DFT results

* hcp-Ru asymmetric 22° (10 -9 -1 7)/(5 -11 6 7) grain boundary with C impurities, lowest arrangement found, 1.69 solute atoms per nm²: DFT (PBEsol) (remark: not checked against measurements; the solute changed the boundary's structure) segregation energy from its most stable site in bulk Ru (negative if bound) (mean per solute atom) -1.78 eV